Simulation summary

ωB97M-V//r²SCAN+rVV10 run on α-cristobalite SiO2(101) with 4.9 single silanols per nm², reaction O-SiH2Me* + O3 → O-SiHMe(OOOH)* (oxidant's insertion; following O-H* + SiH3Me → O-SiH2Me* + H2; the grafted Si is bonded to one O of the surface), 1.63 nm² cell (remark: not checked against measurements; one determinant describes ozone poorly) finished: forward reaction barrier from the adsorbed state = 0.61 eV, ETS relative to separated reactants = 0.29 eV, reverse activation energy = 4.21 eV, energetic span δE, max(Ej − Ei) with state j after state i = 0.61 eV
r²SCAN+rVV10 run on pristine Ta(110), surface Ta atom (bonded to 10 Ta, and to C of the adsorbate; level with the adsorbate-free surface's top heavy atom) beside the adsorbed product of the step AlMe2* → AlMe* + Me* (earlier: AlMe3 monomer dissociates at its bond to Me), coverage = 0.81/nm2 (remark: the product may have lower forms) finished: shortest Ta–Ta bond length = 2.79 Å, length of the longest tantalum–tantalum bond = 3.32 Å, bond length between surface Ta and adsorbate C = 2.39 Å
r²SCAN+rVV10 run on a single Ni adatom on bare MgO(100) finished: shortest distance to an O atom at the most stable adsorption site = 1.78 Å, height above the topmost atom of the clean surface at the most stable adsorption site = 1.81 Å, net Bader charge at the lowest-energy adsorption site = -0.19 e, magnitude of the Hirshfeld atomic spin population N↑ − N↓ of the adatom at the minimum-energy site = 0.01 μ_B
r²SCAN run on h-boron nitride, magnesium atom occupying a boron lattice site next to a magnesium atom occupying a boron lattice site (Mg_B–Mg_B), experimental lattice constants, q = 0 (remark: such values missed their lab check, which had only other elements) finished: B 1s initial-state CLS (binding-energy scale, perfect-crystal reference) of one atom at a distance of 3.7 Å from the defect centre = 0.73 eV
LDA run on perovskite BaTiO3 with 4 La for Ba and 4 Ga for Ti in 8 formula units, one quasi-random cell, stress-free, space group Cc, pseudocubic axes a ≤ b ≤ c, single domain at 0 K and fixed strain (remark: the same calculation in r2SCAN+rVV10 missed its lab check) finished: mean zero-frequency dielectric permittivity ε(0) = 63.0, static dielectric constant along a = 63.0, b-axis static k value = 63.0, static relative permittivity along the c axis = 62.9
ωB97X-D3(BJ) run on transition state of the gas-phase protolysis Hf(N(CH3)2)3Cp + HI → Hf(N(CH3)2)3I + CpH, on the S = 0 spin surface finished: r_Hf–C (breaking bond) = 2.61 Å, breaking-bond Hf-C MBO = 1.04, r_H–I (breaking bond) = 2.64 Å, breaking-bond H-I MBO = 0.14, forming Hf–I bond length = 5.39 Å, Mayer bond order of the developing hafnium–iodine bond = 0.00
GGA-PBEsol run on Ir(111) with a (2×2) O adlayer at quarter-monolayer coverage in fcc hollows, band of the antisymmetric C-H stretch of CH3 bonded to Pt (6 modes per cell) at the reacting site after the step Pt(MeCp)Me3 → C9H15Pt* + H* (Pt(MeCp)Me3 dissociates at a C-H bond of the ring's methyl), supercell cross-section 1.0 nm² (remark: the product may have lower forms) finished: avg. bond length (stretching bonds) = 1.102 Å
r²SCAN run on P-doped GaAs (F-43m, 3.4×10²⁰ cm⁻³, 1.56% of As sites substituted), periodically repeated neutral dopants, lattice constants fixed at the undoped r2SCAN values, no SOC (remark: not checked against measurements) finished: doping-induced valence band edge shift (aligned at the host cores) = -0.006 eV, unfolded spectral weight of the valence band maximum = 100 %, VBM weight on P = 0.9 %, CBM shift upon doping, with host-core alignment = -0.002 eV, remaining spectral weight at the bottom of the conduction band = 100 %, P-projected weight of the conduction-band edge = 0.9 %